DFT results

## β-phase Si<sub>3</sub>N<sub>4</sub>(0001), clean and reconstructed, one impact of a neutral 25 eV Cl atom, along the surface normal, targeted 0.1 Å off the highest Si atom, path 0.10 Å from Si (0.6 Å below the top) and 1.66 Å from N (at the top), 0 K slab
RPBE molecular dynamics results
remark: not checked against measurements; one trajectory, not a mean
relaxed retained-Cl depth below the host's top atom, negative above it: -2.3 Å
number of bonds of the slab remaining broken among retained atoms, after relaxation: 4
number of new bonds in the slab between the atoms that remain, after relaxing: 2